First-principles data

PBEsol run on charge-compensated Al-doped tetragonal ZrO2 (P42/nmc) with Al on 6.25% of cation sites and vacancies on 1.56% of O sites, clamped to the polar phase's (001) plane at 0% biaxial strain, in its own lowest orientation, one quasi-random Zr30Al2O63 cell (remark: the same calculation in r2SCAN+rVV10 missed its lab check) finished: energy relative to the polar orthorhombic Pca2_1 film = 1.9 meV per formula unit